Within r2SCAN+rVV10, NiBaGeO in P4/nmm, no. 129 is found to have a bulk modulus of 98 GPa.
Within DFT-r2SCAN, Al7InN8 in Cm, no. 8 is found to have a net magnetic moment of 0.0 μB/atom.
The (0001) surface of Hf3N2Te in P63/mmc was studied in DFT-r2SCAN, where its surface energy equals 0.1 J/m2.
Within DFT-r2SCAN, Mo2Ge2C in P63/mmc is found to have a density of 7.89 g/cm³, a cohesive energy of 5.33 eV/atom and a states at Fermi level of 0.426 per eV per atom.
Experimentally, NbS2 (R3m) has a density of 4.4 g/cm³ (rhombohedral, 298 K). 3R-niobium disulfide was studied in r2SCAN+D4, where its density equals 4.36 g/cm³ and its energy above competing phases equals -2 meV/atom.
Within r2SCAN+rVV10, GaBaC3 in P6/mmm, no. 191 is found to have a mean surface energy of the equilibrium shape of 1.17 J/m², a share of the equilibrium shape on its main form of face of 43 %, a flatness of the equilibrium shape of 2.38, an elongation of the equilibrium shape of 1, a sphericity of the equilibrium shape of 0.84 and a formation energy of a 5 nm particle of -0.138 eV per atom.
Within DFT-r2SCAN, PaPt8 in I4/mmm is found to have a net magnetic moment of 0.0 μB/atom.
Within DFT-r2SCAN, the (01-18) facet of Cu2Ti2P3 in R-3m, no. 166 is found to have a work function of 4.5 eV.
Ga3Sc2Ho3O12 garnet was studied in DFT-r2SCAN, where its volume equals 12 Å³/atom.
The (121) facet of MnMg2N2 in Ibam, no. 72 was studied in r2SCAN+rVV10, where its ionization energy equals 2.8 eV.
Within DFT-HSE06, SbSi6N7 in P31c is found to have a formation energy of -0.7 eV/atom.
CaIn2Se4 in Cccm was studied in HSE06+D3, where its net magnetic moment equals 0.0 μB/atom.